Calculations on a surface Hf atom (bonded to 3 O, 4 F and H; 2.1 Å below the adsorbate-free surface's top heavy atom) beside intact adsorbed SiH2(NHtBu)2 on fluorinated (-111) surface of monoclinic HfO₂ with 18.3 F atoms per nm² (coverage 0.76 × 10¹⁴ cm⁻²) with PBEsol ΔSCF on r²SCAN+rVV10 geometries (remark: its lab check passed, but had no case like this; the surface is metastable, as it has a lower form; a bond of the surface opens; less sure, as electrons probably drifted into a level that the hole pulls down; less sure for a transition metal in a compound) yield a XPS chemical shift of Hf 4f7/2 from the substrate component of 0.54 eV.

With r2SCAN, we obtain for an In atom (bonded to 4 O and 2 H; to 6 O without the defect; 1.91 Å from the defect) at an O vacancy holding two H (charge 0; as two H on metals; the missing O was bonded to 1 In and 2 Ga; nearest metals Ga at 2.0 Å, In at 2.1 Å, Ga at 2.5 Å, In at 3.0 Å and Ga at 3.4 Å) in amorphous indium gallium zinc oxide with an atomic ratio of In:Ga:Zn = 2:3:1 (remark: such values missed their lab check, which had only other elements; a learned potential made the glass) a ¹¹⁵In nuclear quadrupole coupling constant (C_Q) of 349 MHz and an asymmetry parameter η of the electric field gradient tensor of 0.74.

Calculations on a near-interface Ga vacancy, SiO₂ on the polar faces of GaN (5.9 Å into the GaN from interface 1 (Ga-face (0001) GaN against SiO₂), site bonded to 4 N) with HSE06 (remark: one site in one model; a broken-symmetry spin state) yield a net magnetic moment (spin only) in charge state +1 of 0.00 μ_B, a shortest distance between N atoms on opposite sides of the vacancy, charge state +1 of 3.57 Å and a largest local magnetic moment by Hirshfeld analysis, on N, charge state +1 of 0.76 μ_B.

Calculations on O on N's site next to Si on Al's site in wurtzite AlN (P63mc) (charge +1, spin 1/2, about Cs symmetry, nucleus: O with 3 Al at 1.82 Å, part of the defect, 2.6 Å from the atom with the most spin) with DD-PBE0 on HSE06 geometries (remark: this charge is never the stable one) yield an a_iso(¹⁷O) of -154 MHz, a ¹⁷O anisotropic HFCC A_aniso (A∥ = A_iso + 2A_aniso) of -19.6 MHz, an electric quadrupole interaction constant eQV_zz/h of O-17 of 3.09 MHz and a ∫(ρ↑ − ρ↓) dV over the atom's Voronoi cell of 0.157 electrons.

Calculations on an isolated C adatom on Zn(0001) with r²SCAN+rVV10 (remark: this method missed its lab check on barriers; the adatom is partly embedded, or the surface buckles under it) yield an adatom migration barrier for hopping in the most favourable direction of 0.442 eV.

Calculations on gaseous APTES (name: (3-aminopropyl)triethoxysilane) with G0W0@ωB97X-D3(BJ)//ωB97X-D3(BJ) yield a BE of occupied level 19 (levels counted from the highest, degeneracies grouped) of 16.5 eV, a BE of occupied level 20 (levels counted from the highest, degeneracies grouped) of 16.9 eV, a BE of occupied level 21 (levels counted from the highest, degeneracies grouped) of 17.8 eV and a BE of occupied level 22 (levels counted from the highest, degeneracies grouped) of 19.2 eV.

Calculations on an O atom (bonded to O and Si of the surface) of adsorbed atomic O on α-cristobalite SiO₂(101) with 4.9 Si-H groups per nm² (coverage 0.61 × 10¹⁴ cm⁻²) with r²SCAN+rVV10 (remark: at best metastable, as a reacted form is lower; a bond of the surface opens) yield an O–O bond length to the surface of 1.49 Å, a d(O–Si_surf) of 1.67 Å and a vertical position with respect to the top non-H surface atom prior to adsorption of 0.1 Å.

Calculations on an O atom (bonded to 1 In and 2 Ga; 2.88 Å from the defect) at an O vacancy (charge 0; the missing O was bonded to 1 In and 2 Ga; nearest metals Ga at 1.4 Å, In at 1.7 Å, Ga at 2.6 Å, Ga at 3.5 Å and Ga at 3.5 Å) in amorphous In-Ga-O with In:Ga = 1:5 with r2SCAN (remark: not checked against measurements; a learned potential made the glass; includes a lasting rearrangement of the glass; with the core hole its sign may differ) yield an O 1s XPS binding energy shift (initial-state approximation) referenced to the mean of all O sites in the defect-free film of -0.07 eV and a defect-induced initial-state shift in the O 1s binding energy of the same atom of -0.30 eV.